With r2SCAN+rVV10, we obtain for CuOsBr6 (space group C2/m, #12) a calculated Eg^dir of 0.50 eV and a bandgap calculated with spin–orbit coupling (SOC) of 0.45 eV.
Calculations on Ca2Ti3O8 (space group C2/m) with r2SCAN yield a density of states effective mass for electrons of 3.4 mₑ, an effective conduction band density of states (300 K) of 1.6e+20 cm^-3, an energy separation to the next conduction band of 0.09 eV, an effective mass of holes of 2.4 mₑ, a density-of-states mass md* for holes of 5.5 mₑ and a hole effective density of states (Nv) at 300 K of 3.2e+20 cm^-3.